Formula; System; Method; Remark; Core-level Cu 2p3/2 binding energy (from the Fermi level, calibrated to one measured line) [eV]; Core-level Cu 2p3/2 binding-energy shift (relative to the substrate's own line) [eV]
bare Cu(111); "surface Cu atom (bonded to 9 Cu, and to Cl and Mo of the adsorbate; 0.1 Å above the adsorbate-free surface's top heavy atom) beside the adsorbed product of the step MoOCl4 → MoOCl3* + Cl*, coverage 1.14 per nm²"; PBEsol ΔSCF on r2SCAN+rVV10 geometries; "its lab check passed, but had no case like this; may be in another magnetic state; the product may have lower forms"; 932.64; -0.17